Computed values

## CsNaV2O6 [I4/mmm]
DFT-r2SCAN results
calculated density: 3.15 g/cm^3
E_compound − E_competing phases: 24 meV atom⁻¹
cohesive energy E_c: 5.32 eV/atom

## Ba3PdSe5 [P21/m]
DFT-HSE06 results
calculated bandgap: 1.43 eV

## MnV4O5 [C2/m]
r²SCAN+U results
E_f: -2.09 eV/atom

## PbTa2O5F2 [Fmm2]
r²SCAN+rVV10 results
total magnetic moment per atom: 0.00 μB per atom

## KAgLa2Se4 [Imma]
DFT-r2SCAN results
calculated density: 5.20 g/cm^3
E_compound − E_competing phases: 90 meV atom⁻¹
cohesive energy E_c: 4.44 eV/atom

## RbAuI3 [C2/m]
DFT-r2SCAN results
total magnetic moment per atom: 0.00 μB per atom

## CeIn4 [Imma]
DFT-PBE results
E_f: -0.30 eV/atom

## Ra2VSi2O7Br [P4bm]
r²SCAN+U results
calculated minimum vertical gap between the valence and conduction bands: 2.11 eV

## Cu2Fe4S7 [C2]
DFT-r2SCAN results
volume: 19.2 Å^3/atom

## Bi2Si2O7 [P-1]
DFT-r2SCAN results
calculated density: 6.52 g/cm^3
E_compound − E_competing phases: 26 meV atom⁻¹
cohesive energy E_c: 5.34 eV/atom

## MgZnVO4 [P4_122]
r²SCAN+U results
calculated density: 4.66 g/cm^3

## GdNi3IrB [Cmmm]
DFT-r2SCAN results
E_f: -0.52 eV/atom